[r2SCAN+rVV10] Y8BTe3Se3 (#166): formation energy = -1.50 eV per atom
[r2SCAN meta-GGA] RhPdAl4 (#12): reflectance (450 nm) = 51 %, reflectance (550 nm) = 49 %, reflectance (633 nm) = 52 %, reflectance (650 nm) = 52 %
[r2SCAN+rVV10 shifted to the HSE06 gap] C11H11NO4 (#2): refractive index at 589 nm (along a) = 1.56, refractive index at 589 nm (at 19° from b) = 2.02, refractive index at 589 nm (at 29° from c) = 2.26
[r2SCAN meta-GGA] TiCoNiSi (F-43m): plasma frequency = 1.16 eV, rms Fermi velocity = 1.27 ×10⁵ m/s, resistivity times mean free path = 56.3 ×10⁻¹⁶ Ω m²